Computed values

crystal  space group  system  experimental value  method  result
AlB5N6  R32  uniaxial ε_[11-20] = +1.6%, ε_⊥ = 0  -  PBE+D3(BJ)  hole eff. mass (directional harmonic avg.) 1.013 m0; E(ε) − E(0) 5.412 meV atom⁻¹; uniaxial stress σ (positive in tension) 11.56 GPa
Cd2MgSeTe2  P3m1  -  -  revPBE+D3  hole eff. mass (directional harmonic avg.) 0.259 m0; G_VRH 9.91 GPa; VRH-averaged elastic modulus E 27.58 GPa; elastic modulus C11 59.25 GPa; elastic modulus C12 35.30 GPa
wurtzite CdSe  -  pressurized to 2 GPa  CdSe (P63mc) at ambient pressure: hole mass = 0.6 m_e (density-of-states)  PBE  hole eff. mass (directional harmonic avg.) 0.198 m0
GeSi2N4  P21/m  -  -  PBEsol  hole eff. mass (directional harmonic avg.) 1.114 m0